When Pb₂Rh₃Se₂ (R3̄m, No. 166) is calculated with PBEsol+SOC, the electron–phonon coupling constant λ is 0.52, the share of the total EPC constant due to the three lowest-frequency phonon branches is 30 %, the superconducting critical temperature T_c is 0.89 K, the anisotropic T_c is 0.99 K, the T_c^McMillan is 1.0 K and the superconducting transition temperature from the Allen–Dynes formula is 1.1 K.
When Ta3CoAl2C (Fd-3m) is calculated with r2SCAN, the electron–phonon coupling constant λ is 0.27, the share of the total EPC constant due to the three lowest-frequency phonon branches is 5 %, the superconducting critical temperature T_c is 0.00 K, the anisotropic T_c is 0.00 K, the electronic heat capacity coefficient renormalised by electron-phonon coupling is 7.1 mJ/(K² mol of formula units) and the sum of the spin-up and spin-down DOS at the Fermi energy is 0.34 per eV per atom.
We ran PBEsol on ZrFePd6 (P4/mmm) and found that its spin-resolved e-ph coupling parameter λ (minority spin) is 0.13 and its spin-resolved λ_tr for the minority channel is 0.16.
When AlCu₃ (Pmmn, No. 59) is calculated with r2SCAN, the electron–phonon coupling constant λ is 0.28, the share of the total EPC constant due to the three lowest-frequency phonon branches is 29 %, the superconducting critical temperature T_c is 0.00 K, the anisotropic T_c is 0.00 K, the electronic heat capacity coefficient renormalised by electron-phonon coupling is 3.7 mJ/(K² mol of formula units) and the sum of the spin-up and spin-down DOS at the Fermi energy is 0.31 per eV per atom.
We ran r2SCAN on Li₁₅Pd₄ (I4̄3d, No. 220) and found that its electron–phonon coupling constant λ is 0.28, its share of the total EPC constant due to the three lowest-frequency phonon branches is 10 %, its superconducting critical temperature T_c is 0.00 K, its anisotropic T_c is 0.00 K, its electronic heat capacity coefficient renormalised by electron-phonon coupling is 17 mJ/(K² mol of formula units) and its sum of the spin-up and spin-down DOS at the Fermi energy is 0.30 per eV per atom.
When Ca3Pd2Ga2 (Pbcm) is calculated with PBEsol, the electron–phonon coupling constant λ is 0.26, the share of the total EPC constant due to the three lowest-frequency phonon branches is 9 %, the superconducting critical temperature T_c is 0.00 K, the anisotropic T_c is 0.00 K, the electronic heat capacity coefficient renormalised by electron-phonon coupling is 9.2 mJ/(K² mol of formula units) and the sum of the spin-up and spin-down DOS at the Fermi energy is 0.44 per eV per atom.
Experimentally, C8K (Fddd) has an electron–phonon coupling constant of 0.3 (by McMillan's formula, from measured Tc and Debye temperature, Coulomb pseudopotential 0.1 assumed) and a superconducting temperature of 0.14 K (stage-1 graphite intercalation compound). We ran r2SCAN on potassium-intercalated graphite (C₈K) and found that its electron–phonon coupling constant λ is 0.43, its share of the total EPC constant due to the three lowest-frequency phonon branches is 14 %, its superconducting critical temperature T_c is 1.5 K, its anisotropic T_c is 2.3 K, its T_c^McMillan is 2.5 K and its superconducting transition temperature from the Allen–Dynes formula is 2.5 K.
We ran r2SCAN on CuPdRhTi (Pmmm, No. 47) and found that its electron–phonon coupling constant λ is 0.09, its share of the total EPC constant due to the three lowest-frequency phonon branches is 21 %, its superconducting critical temperature T_c is 0.00 K, its anisotropic T_c is 0.00 K, its electronic heat capacity coefficient renormalised by electron-phonon coupling is 1.9 mJ/(K² mol of formula units) and its sum of the spin-up and spin-down DOS at the Fermi energy is 0.19 per eV per atom.
When CGa₂Mo₂ (P6₃/mmc, No. 194) is calculated with r2SCAN, the electron–phonon coupling constant λ is 0.30, the share of the total EPC constant due to the three lowest-frequency phonon branches is 13 %, the superconducting critical temperature T_c is 0.00 K, the anisotropic T_c is 0.00 K, the electronic heat capacity coefficient renormalised by electron-phonon coupling is 5.3 mJ/(K² mol of formula units) and the sum of the spin-up and spin-down DOS at the Fermi energy is 0.35 per eV per atom.
When N₈NbTi₇ (Fm3̄m, No. 225) is calculated with r2SCAN, the electron–phonon coupling constant λ is 0.99, the share of the total EPC constant due to the three lowest-frequency phonon branches is 21 %, the superconducting critical temperature T_c is 18 K, the anisotropic T_c is 19 K, the T_c^McMillan is 19 K and the superconducting transition temperature from the Allen–Dynes formula is 20 K.
When NbW₅ (Cmmm, No. 65) is calculated with r2SCAN, the electron–phonon coupling constant λ is 0.20, the share of the total EPC constant due to the three lowest-frequency phonon branches is 18 %, the superconducting critical temperature T_c is 0.00 K, the anisotropic T_c is 0.00 K, the electronic heat capacity coefficient renormalised by electron-phonon coupling is 6.2 mJ/(K² mol of formula units) and the sum of the spin-up and spin-down DOS at the Fermi energy is 0.36 per eV per atom.
When Cu₈Si (I4/mmm, No. 139) is calculated with r2SCAN, the electron–phonon coupling constant λ is 0.24, the share of the total EPC constant due to the three lowest-frequency phonon branches is 23 %, the superconducting critical temperature T_c is 0.00 K, the anisotropic T_c is 0.00 K, the electronic heat capacity coefficient renormalised by electron-phonon coupling is 7.4 mJ/(K² mol of formula units) and the sum of the spin-up and spin-down DOS at the Fermi energy is 0.28 per eV per atom.